With HSE06 hybrid DFT, we obtain for a complex of Ta replacing Hf and Si replacing Hf in polar orthorhombic hafnium(IV) oxide (Pca21) (charge -2, spin 1/2, about C1 symmetry, nucleus: Ta with 7 O at 1.99 to 2.34 Å, part of the defect and with the most spin) (remark: the electron may be partly the host's own) a Voronoi spin population of the atom of 0.719 electrons, a net s-electron spin within the atom's projector augmented-wave sphere of 0.081 electrons, a p-projected spin magnetization within the atom's PAW sphere of 0.001 electrons, an integrated d spin density inside the atomic PAW sphere of 0.691 electrons and a f component of the site's PAW-sphere spin magnetisation of 0.001 electrons.

With HSE06 hybrid DFT, we obtain for B on C's site next to B on Si's site in 3C-SiC (F-43m) (3C polytype, charge -1, spin 1/2, about C3v symmetry, nucleus: Si with 3 C at 1.89 to 1.92 Å and 1 B at 1.93 Å, 1.93 Å from the atom with the most spin, mean of 3 alike) a Voronoi spin population of the atom of 0.013 electrons, a net s-electron spin within the atom's projector augmented-wave sphere of -0.001 electrons, a p-projected spin magnetization within the atom's PAW sphere of -0.001 electrons and an integrated d spin density inside the atomic PAW sphere of 0.006 electrons.